First-principles data

formula, space group, theory, ΔE_f [eV per atom]
Ge2BiSbSe5, Cm, PET-MAD-S 1.6 (machine-learned potential), -0.2